Calculated properties

* Si2C3 in R-3m: DFT-PBEsol unit-cell parameter a 2.999 Å, c 36.71 Å
* H4FeO2Cl2 in C2/m, N substituting for O, 25% N: PW91 net magnetic moment of the simulation cell (spin only) 9 Bohr magnetons, max. atomic spin moment ms 3.687 Bohr magnetons
* GeSb2Se4 in No. 166: DFT-PBE (remark: doubtful) density of states N(E) averaged over approximately EF ± 0.2 eV 0.283 states/eV per atom
* YCuAsP in No. 129: DFT-PBEsol ΔEf -0.96 eV atom⁻¹
* ordered Sc0.5In0.25Ga0.25N in No. 139: DFT-PBE incompressibility 185 GPa
* LaLu5Al2O12 in Cm: DFT-r2SCAN (remark: doubtful) directionally averaged hole effective mass (harmonic mean) 2.100 m_0
* Nb2WMoSe8 in Pmm2, Br substituting for Se (site 2 of 4), 1 in 16: DFT (LDA) (remark: doubtful: it includes the strain energy of another functional's geometry) substitution energy E_sub -0.97 eV
* tetragonal bismuth(III) oxychloride in No. 129, 2D sheet, 1 layer: PBE+D3(BJ) mean nearest-neighbor separation 2.573 Å, vertical height h between the lowest and highest atoms 5.380 Å, unit-cell parameter a 3.866 Å
* Sb2S3 (diantimony trisulfide), 2D sheet: DFT-PBEsol theoretical widest band gap in the vicinity of the Fermi level 1.306 eV, theoretical HOMO-LUMO gap 1.306 eV
* ordered Zr0.5Ti0.5N(110) slab in No. 123, 8.8 Å film: DFT-PBE (remark: doubtful: it includes the strain energy of another functional's geometry) surface energy 1.20 J m-2
* RuAl2N3(010) slab in No. 59, 8.3 Å film: DFT-PBE work function φ 3.86 eV
* ordered Cd0.4Zn0.6S(11-20) slab in No. 160, 7.8 Å film: DFT-PBEsol surface energy 0.40 J m-2